First-principles data

removal of a neutral NSi₂H₆ fragment from SiCl₃(NSi₂H₆)⁺ in vacuum to leave SiCl₃⁺ was studied in ωB97M-V//ωB97X-D3(BJ) (remark: not checked against measurements), where its energy of dissociation at 0 K equals 3.21 eV.

Within detailed balance with unit sticking on r2SCAN+rVV10//rev-vdW-DF2, SiH₃OH adsorbed on the Si-terminated Mo₅Si₃(110) surface (remark: the same calculation in rev-vdW-DF2 missed its lab check on binding energies) is found to have a log10 k_des(200 °C) in s⁻¹ of 1.2, a log10 k_des(300 °C) in s⁻¹ of 3.9 and a log10 k_des(400 °C) in s⁻¹ of 5.8.

the aqueous reaction SiF4 + NH3 → HF + SiF3(NH2) (undissociated molecules at 1 mol/L in pure water, no explicit solvent) was studied in LC-ωPBE-D3(BJ)/SMD//B3LYP-D4 (remark: checked against only a few measurements; the continuum hydrates HF too weakly), where its ΔG_rxn at 25 °C equals 36.7 kJ/mol.

gaseous ReO3Br (name: bromotrioxorhenium) was studied in r2SCAN-D4//ωB97X-D3(BJ) (remark: not checked against measurements), where its vertical IE equals 11.59 eV, its adiabatic ionization potential equals 11.59 eV, its E(neutral) − E(anion) with both at the neutral equilibrium geometry equals 1.35 eV, its AEA equals 1.82 eV and its anion VDE equals 2.37 eV.

Within LC-ωPBE-D3(BJ)/SMD//B3LYP-D4 with no outer waters, the aqueous complexation of [Hg(H₂O)₆]²⁺ by C₂H₈N₂ yielding [Hg(C₂H₈N₂)(H₂O)₃]²⁺ + 3 H₂O (ligand, in any protonation state: ethylenediamine) (remark: the same calculation in ωB97M-V/SMD missed its lab check; the method's mean absolute error on like measurements is 8.8 log units) is found to have a log10 of the stability constant at 25 °C of 20.1.

An O atom (bonded to 3 Zn; to 4 Zn without the defect; 1.61 Å from the defect) at an O vacancy holding one H (charge +1; as H on metal; the missing O was bonded to 4 Zn; nearest metals Zn at 2.1 Å, Zn at 2.3 Å, Zn at 2.4 Å, Zn at 2.6 Å and Zn at 3.3 Å) in amorphous indium gallium zinc oxide with an atomic ratio of In:Ga:Zn = 1:1:4 was studied in HSE06 on r2SCAN geometries (remark: such values missed their lab check; a learned potential made the glass; includes a lasting rearrangement of the glass), where its oxygen-17 quadrupolar coupling C_Q equals 4.44 MHz.

a free-standing (010) slab of monoclinic (P21/c) ZrO₂ with 6 cation layers (with 2 NH3 taken up on each face per 27 Å² cell) was studied in r2SCAN+rVV10 (remark: not checked against measurements), where its mean Bader charge of the cations in cation layer 1, counted inward from the surface and averaged over the two faces equals 2.63 e, its mean Bader charge of the cations in cation layer 2, counted inward from the surface and averaged over the two faces equals 2.67 e and its mean Bader charge of the cations in cation layer 3, counted inward from the surface and averaged over the two faces equals 2.67 e.

Within PBEsol on r2SCAN+rVV10 geometries, perovskite SrCeO3 (stress-free, space group Pnma, pseudocubic axes a ≤ b ≤ c) (remark: not checked against measurements) is found to have an average Born effective charge of O along the a axis of -2.59 e, a bb component of the Born effective charge tensor averaged over O sites of -2.67 e and an average c-axis Born charge of oxygen of -2.67 e.

Within r2SCAN+rVV10 on rescaled rev-vdW-DF2 geometries, H substituting for one Ti atom at a depth of 1.0 Å in Si-terminated C54 TiSi₂(111) (axes a < b < c, H sits at the side of the vacancy, whose formation is included) (remark: the same calculation in rev-vdW-DF2 missed its lab check on pure metals; the clean surface is partly reconstructed) is found to have a substitution energy (H taken from gaseous ½ H2, Ti returned to solid Ti) of 2.53 eV and a segregation energy ΔE_seg referenced to a like site 4.7 Å beneath the surface (negative values favour this site) of -1.60 eV.

Within DFT-r2SCAN, the Ga_Si-Hᵢ complex in zinc-blende SiGe (an ordered alloy, charge 0) (remark: such values missed their lab check; one k-point can split like atoms by about 0.3 eV) is found to have an initial-state Ge 2p BE shift vs. pristine bulk (one atom, 2.4 Å from defect center) of 0.25 eV, an initial-state Ge 2p BE shift vs. pristine bulk (one atom, 2.5 Å from defect center) of -0.29 eV, a Ge 2p core-electron binding energy shift ΔCEBE referenced to defect-free bulk (initial-state model, mean of 2 atoms at a distance of 2.7 Å from the defect centre) of -0.29 eV, a Si 2p core-electron binding energy shift ΔCEBE referenced to defect-free bulk (initial-state model, mean of 2 atoms at a distance of 3.7 Å from the defect centre) of 0.05 eV, an initial-state Si 2p core-level binding energy shift relative to the pristine crystal, averaged over 2 atoms at 3.8 Å from the defect center (lower value of 2 inequivalent site types at that distance) of -0.02 eV and a Si 2p BE shift vs. defect-free bulk in the initial-state approximation (single atom 3.8 Å from the defect centre, higher-valued of 2 environments at this distance) of 0.11 eV.

the reaction Ta(N(CH3)2)2(NH3)* → Ta(N(CH3)2)(NH3)* + N(CH3)2* on N-terminated ε-TaN(10-11) was studied in r2SCAN+rVV10//rev-vdW-DF2 (remark: this method puts whole depositions too far uphill), where its energy of reaction with all species adsorbed separately equals -0.01 eV.

polar orthorhombic (Pca21) Hf0.5Zr0.5O2 with La on 6.25% of the cation sites and compensating vacancies on 1.56% of the O sites ((111) film at -2% biaxial strain, one quasi-random Hf15Zr15La2O63 cell, single domain, axis 1 the long one and 3 along the polarization as counted from fluorite) was studied in r2SCAN+rVV10 (remark: not checked against measurements), where its piezoelectric charge constant d33,f of a clamped film, perpendicular to the film plane equals -15.50 pm/V.

Within B2GP-PLYP-D3(BJ)//ωB97X-D3(BJ), dissociative attachment (e + GeS → Ge + S⁻, gas phase) (remark: not checked against measurements; an atom's spin-orbit lowering may be too small) is found to have a thermodynamic threshold energy at 0 K of 3.60 eV.

Within harmonic transition-state theory on optB88-vdW//rev-vdW-DF2, the surface reaction cyclo[C(CH₂CH₃)(SiCl)CHCHCHCH]* → cyclo[C(CH₂CH₃)(Si)CHCHCHCH]* + Cl* over the Si-terminated (111) plane of CoSi₂ (remark: the same calculation in rev-vdW-DF2 missed its lab check on barriers; the saddle has no imaginary mode on a rigid slab; a lower path, on which other bonds change too, may exist; the barrier may be too low, as DFT didn't follow the whole path) is found to have a log10 of the forward rate coefficient in s⁻¹ at 200 °C of 2.9, a log10 of the forward rate coefficient in s⁻¹ at 300 °C of 4.6, a log10 of the forward rate coefficient in s⁻¹ at 400 °C of 5.9 and a log10 of the reverse rate constant in s⁻¹ at 300 °C, per site at unit coverages of 4.6.

Within r2SCAN ΔSCF, the As_Ge-P_Ge complex in germanium-I (at the measured lattice, charge 0, atom: As with 3 Ge at 2.47 Å, part of the defect) (remark: such values missed their lab check; one k-point can split like atoms by about 0.3 eV) is found to have a ΔE_B(As 3d) relative to As_Ge (q = +1) of -0.99 eV, an As 3d initial-state CLS vs. As_Ge (q = +1) of -1.06 eV and a core-hole screening contribution to the As 3d binding-energy shift with respect to substitutional As_Ge with charge +1 of 0.07 eV.

w-AlN:B with B at 4.17% of cation sites ((0001) film at +1% biaxial strain, one quasi-random Al46B2N48 cell, single domain) was studied in r2SCAN+rVV10 (remark: this method missed its lab check), where its piezoelectric charge constant d33,f of a clamped film, perpendicular to the film plane equals 4.61 pm/V.

Within ωB97X-D3(BJ), the gas-phase protolysis transition state [TiI₄···HN(CH₃)₂]‡ leading to Ti(N(CH₃)₂)I3 + HI (singlet path) is found to have a magnitude of the imaginary wavenumber of 821 cm^-1 and a Hirshfeld group charge Q of the atoms originating from the first reactant of -0.19 e.

A Ga atom (bonded to 4 O at 1.80 to 1.92 Å; 1.0 Å into the β-Ga2O3 from the interface) in a stack of amorphous SiO₂ on the (001) surface of β-Ga₂O₃ was studied in r2SCAN ΔSCF on HSE06 geometries (remark: atoms' shifts narrowly missed their lab check; one small model of the interface), where its Ga 2p core-level shift relative to the mean binding energy inside the β-Ga₂O₃ equals 0.30 eV.

Within DFT-r2SCAN, an O atom (bonded to 1 In, 1 Ga and 1 Zn; 2.82 Å from the defect) at an O vacancy holding one H (charge -1; as H on metal; the missing O was bonded to 1 Ga and 2 Zn; nearest metals Ga at 1.7 Å, Zn at 1.9 Å, Zn at 2.1 Å, Ga at 3.2 Å and Ga at 3.6 Å) in amorphous-phase InGaZnO₄ (remark: not checked against measurements; a learned potential made the glass; it may ionize in a larger cell; metals trap two of the electrons, and in HSE06 such forms are almost never as stable as charge +1; without the cell's charged background, about 0.2 eV higher per unit of positive charge; with the core hole its sign may differ) is found to have an O 1s XPS binding energy shift (initial-state approximation) referenced to the mean of all O sites in the defect-free film of -0.11 eV and an initial-state O 1s core-level binding energy shift relative to the same atom in the defect-free structure of 0.23 eV.

Within HISS, N on O's site in amorphous In-Zn oxide (In:Zn = 2:1) (mean over sites, Fermi level at the conduction band minimum, against ½N2 and ½O2) (remark: a learned potential made the glass; not checked against measurements, and a related check on crystals missed; a single hole may be bound too weakly) is found to have a defect formation energy, q = 0 of 4.83 eV.

An O atom (bonded to 2 Ga and 1 Zn; 3.17 Å from the defect) at an O vacancy holding two H (charge +2; as one H on metal and a hydroxyl; the missing O was bonded to 2 Ga and 2 Zn; nearest metals Ga at 1.8 Å, Zn at 2.2 Å, Ga at 2.3 Å, Zn at 2.5 Å and Ga at 3.2 Å) in amorphous GaZnO_x (Ga/Zn = 5/1) was studied in HSE06 on r2SCAN geometries (remark: such values missed their lab check; a learned potential made the glass), where its oxygen-17 quadrupolar coupling C_Q equals 6.03 MHz.

Al(CH₃CH(CH₂)CH₃)F₂/γ-TiAl(110) (Al termination) was studied in rev-vdW-DF2, where its adsorption-induced change in zero-point energy equals -0.01 eV, its sum of net atomic Bader charges over the adsorbate equals -1.05 e, its ΔΦ upon adsorption (1 adsorbate per 1.37 nm²) equals 0.16 eV and its wavenumber of the stiffest harmonic adsorbate mode equals 2992 cm^-1.

Within DD-PBE0, F_O in amorphous In-Ga-Zn-O (In:Ga:Zn = 1:3:2) (remark: a learned potential made the glass; not checked against measurements; some of its traps are shallow in r2SCAN, and may ionise in a larger cell) is found to have a transition energy E(+1/-1), standard deviation over sites of 0.17 eV.

Within HSE06 on r2SCAN+rVV10 geometries, wurtzite AlN with La on 8.33% of the cation sites, with the dopants filling whole columns along c (stress-free, Al44La4N48 cell, uniform polarization reversal through the layered hexagonal structure) is found to have a calculated band gap E_g (at the transition state) of 3.25 eV.